Calculated properties

rev-vdW-DF2 gives the reaction Rh(Cp)* → Rh* + (Cp)* on Rh(111) precovered with 7.9 CO per nm² (A = 1.01 nm²) (remark: a lower path may have been missed; DFT didn't follow the whole path) a Rh–C distance in the transition state, breaking bond of 2.66 angstrom, an imaginary frequency of the transition state (magnitude, rigid slab) of 36 cm-1, a Bader charge on the adsorbate in the transition state (net) of 0.80 e and a ΔE_ZPE‡ for the forward reaction of -0.06 eV.